DFT results

Calculations on La5O2NS4 in C2/m, monoclinic (300 K) with r2SCAN yield a cubic anharmonic force as a percentage of the harmonic force at classical thermal displacements of 14, a four-phonon percentage of the total scattering rate of heat-carrying phonons of 6 and a percentage contribution of tunneling to thermal conductivity of 9.

With r2SCAN+rVV10, we obtain for rock-salt SrTe in Fm-3m, cubic (300 K) a cubic anharmonic force as a percentage of the harmonic force at classical thermal displacements of 19, a four-phonon percentage of the total scattering rate of heat-carrying phonons of 16 and a percentage contribution of tunneling to thermal conductivity of 0.00.

Calculations on Ba2Mn2OSe2F2 in I4/mmm, tetragonal (300 K) with r2SCAN yield a cubic anharmonic force as a percentage of the harmonic force at classical thermal displacements of 20, a four-phonon percentage of the total scattering rate of heat-carrying phonons of 18 and a percentage contribution of tunneling to thermal conductivity of 8.

Calculations on ordered Mg0.5Zn0.5S in P-4m2, tetragonal (600 K) with r2SCAN yield a cubic anharmonic force as a percentage of the harmonic force at classical thermal displacements of 28, a four-phonon percentage of the total scattering rate of heat-carrying phonons of 18 and a percentage contribution of tunneling to thermal conductivity of 2.

With r2SCAN, we obtain for K2O2 in Cmce, orthorhombic (300 K) a cubic anharmonic force as a percentage of the harmonic force at classical thermal displacements of 28, a four-phonon percentage of the total scattering rate of heat-carrying phonons of 12 and a percentage contribution of tunneling to thermal conductivity of 8.

Calculations on Dy2HfS5 in Pnma, orthorhombic (600 K) with r2SCAN yield a cubic anharmonic force as a percentage of the harmonic force at classical thermal displacements of 22, a four-phonon percentage of the total scattering rate of heat-carrying phonons of 7 and a percentage contribution of tunneling to thermal conductivity of 19.

With r2SCAN, we obtain for Gd7YO12 in I212121 (at 300 K) a cubic anharmonic force as a percentage of the harmonic force at classical thermal displacements of 15, a four-phonon percentage of the total scattering rate of heat-carrying phonons of 2 and a percentage contribution of tunneling to thermal conductivity of 6.

Calculations on MnGe(BO3)2 in R-3, rhombohedral (600 K) with r2SCAN+U yield a cubic anharmonic force as a percentage of the harmonic force at classical thermal displacements of 17, a four-phonon percentage of the total scattering rate of heat-carrying phonons of 10 and a percentage contribution of tunneling to thermal conductivity of 8.

With r2SCAN, we obtain for Ge3N4 in P31c (at 300 K) a cubic anharmonic force as a percentage of the harmonic force at classical thermal displacements of 13, a four-phonon percentage of the total scattering rate of heat-carrying phonons of 3 and a percentage contribution of tunneling to thermal conductivity of 1.

With r2SCAN+rVV10, we obtain for 3R-WSe2 in R3m, rhombohedral (300 K) a cubic anharmonic force as a percentage of the harmonic force at classical thermal displacements of 12, a four-phonon percentage of the total scattering rate of heat-carrying phonons of 2 and a percentage contribution of tunneling to thermal conductivity of 0.00.

Calculations on BaCaGaF7 in P2/c, monoclinic (300 K) with r2SCAN yield a cubic anharmonic force as a percentage of the harmonic force at classical thermal displacements of 21, a four-phonon percentage of the total scattering rate of heat-carrying phonons of 12 and a percentage contribution of tunneling to thermal conductivity of 35.

With r2SCAN, we obtain for LiTaTeO6 in R3, rhombohedral (300 K) a cubic anharmonic force as a percentage of the harmonic force at classical thermal displacements of 14, a four-phonon percentage of the total scattering rate of heat-carrying phonons of 6 and a percentage contribution of tunneling to thermal conductivity of 2.